Computed values

compound & functional & remark & result & experiment \\
\hline
P63/mmc Ti(0001) on P-4m2 InGaSb2(100) [zincblende (110)] & r2SCAN+rVV10 with HSE06 band edges & this method failed a lab check: a barrier's change between two metals on one substrate & n-type SBH -0.115 eV; p-type SBH 0.228 eV & - \\
Im-3m Cs(110) on R-3m B(11-20), fit 3 & r2SCAN+rVV10 with HSE06 band edges & this method failed a lab check: a barrier's change between two metals on one substrate & n-type SBH 2.00 eV; p-type SBH 0.0494 eV & - \\
hexagonal BN(0001) contacted by hexagonal AuSn(10$\bar{1}$1), lattice match 2 & r2SCAN+rVV10 with HSE06 band edges & this method failed a lab check: a barrier's change between two metals on one substrate & n-type SBH 2.82 eV; p-type SBH 2.70 eV & - \\
tetragonal ZnF$_{2}$(101) contacted by fcc Pt(111) & r2SCAN+rVV10 with HSE06 band edges & this method failed a lab check: a barrier's change between two metals on one substrate & n-type SBH 2.52 eV; p-type SBH 3.63 eV & - \\
Cmcm TiSi2(010) on F-43m BP(110) & r2SCAN+rVV10 with HSE06 band edges & this method failed a lab check: a barrier's change between two metals on one substrate & n-type SBH 1.34 eV; p-type SBH 0.607 eV & - \\
Ni/CdSe(000$\bar{1}$) interface & r2SCAN with HSE06 band edges & this method failed a lab check: a barrier's change between two contacts on one III–V crystal; this method failed a lab check: a barrier's change between two nitrides or other such compounds on Si or Ge & n-type SBH 0.338 eV; p-type SBH 1.08 eV & - \\
ML WS$_{2}$ on an Al(100) electrode & r2SCAN+rVV10 with HSE06 band edges & this method failed a lab check: a barrier's change between two contacts, against spectra & n-type SBH 0.643 eV; p-type SBH 1.42 eV & - \\
monoclinic Y$_{2}$SiO$_{5}$(20$\bar{1}$) contacted by monoclinic NbAs$_{2}$(10$\bar{1}$) & r2SCAN+rVV10 with HSE06 band edges & this method failed a lab check: a barrier's change between two metals on one substrate & n-type SBH 3.43 eV; p-type SBH 3.13 eV & - \\
PdIn/GaP(110) interface & r2SCAN with HSE06 band edges & this method failed a lab check: a barrier's change between two contacts on one III–V crystal; this method failed a lab check: a barrier's change between two nitrides or other such compounds on Si or Ge & n-type SBH 1.38 eV; p-type SBH 0.859 eV & - \\
P63/mmc Ti3Al(0001) on F-43m CuBr(110) & r2SCAN+rVV10 with HSE06 band edges & this method failed a lab check: a barrier's change between two metals on one substrate & n-type SBH 1.18 eV; p-type SBH 1.01 eV & - \\
cubic BAs(111)A contacted by fluorite-type NiSi$_{2}$(111), lattice match 3 & r2SCAN+rVV10 with HSE06 band edges & this method failed a lab check: a barrier's change between two metals on one substrate & n-type SBH 1.38 eV; p-type SBH 0.377 eV & - \\
Fm-3m Pt(110) on P42/mnm Bi2MgO6(110) & r2SCAN+rVV10 with HSE06 band edges & this method failed a lab check: a barrier's change between two metals on one substrate & n-type SBH -0.899 eV; p-type SBH 1.97 eV & - \\
TiAl on CdS(0001) & r2SCAN with HSE06 band edges & this method failed a lab check: a barrier's change between two contacts on one III–V crystal; this method failed a lab check: a barrier's change between two nitrides or other such compounds on Si or Ge & n-type SBH -0.341 eV; p-type SBH 2.50 eV & - \\
tetragonal LiOH(001) contacted by L21 Co$_{2}$FeAl(100) & r2SCAN+rVV10 with HSE06 band edges & this method failed a lab check: a barrier's change between two metals on one substrate & n-type SBH 1.91 eV; p-type SBH 4.28 eV & - \\
rosiaite-type PbSb$_{2}$O$_{6}$(11$\bar{2}$0) contacted by CuAl2-type FeSn$_{2}$(110) & r2SCAN+rVV10 with HSE06 band edges & this method failed a lab check: a barrier's change between two metals on one substrate & n-type SBH 0.933 eV; p-type SBH 2.28 eV & - \\
Fm-3m YP(100) on Fm-3m CdO(100) & r2SCAN+rVV10 with HSE06 band edges & this method failed a lab check: a barrier's change between two metals on one substrate & n-type SBH -0.684 eV; p-type SBH 1.56 eV & - \\
cubic SrS(100) contacted by tetragonal CoPt(001) & r2SCAN+rVV10 with HSE06 band edges & this method failed a lab check: a barrier's change between two metals on one substrate & n-type SBH 1.40 eV; p-type SBH 2.01 eV & - \\
C2/m Nb6C5(021) on Fm-3m LiF(100) & r2SCAN+rVV10 with HSE06 band edges & this method failed a lab check: a barrier's change between two metals on one substrate & n-type SBH 4.78 eV; p-type SBH 7.07 eV & - \\
Pm-3m HfRu(111) on Fm-3m CdF2(111) & r2SCAN+rVV10 with HSE06 band edges & this method failed a lab check: a barrier's change between two metals on one substrate & n-type SBH 0.248 eV; p-type SBH 4.98 eV & - \\
rhombohedral NaBiO$_{3}$(0001) contacted by tetragonal Pt$_{3}$Ge(101) & r2SCAN+rVV10 with HSE06 band edges & this method failed a lab check: a barrier's change between two metals on one substrate & n-type SBH -0.362 eV; p-type SBH 3.00 eV & - \\
orthorhombic Y$_{3}$GaO$_{6}$(110) contacted by monoclinic TaAs$_{2}$(100) & r2SCAN+rVV10 with HSE06 band edges & this method failed a lab check: a barrier's change between two metals on one substrate & n-type SBH 2.45 eV; p-type SBH 2.99 eV & - \\
orthorhombic PbO(100) contacted by fcc Pt(111) & r2SCAN+rVV10 with HSE06 band edges & this method failed a lab check: a barrier's change between two metals on one substrate & n-type SBH 1.17 eV; p-type SBH 1.73 eV & Pt on PbO: Schottky barrier for electrons = 0.95 eV (300 K) \\
Pt(001) on Sr-ended SrHfO3(101) (orthorhombic perovskite structure) & r2SCAN+rVV10 with HSE06 band edges & - & n-type SBH 2.95 eV & - \\
P63/mmc Zr(0001) on P63mc AlN(0001)B, fit 4 & r2SCAN+rVV10 with HSE06 band edges & this method failed a lab check: a barrier's change between two metals on one substrate & n-type SBH 1.31 eV; p-type SBH 4.33 eV & - \\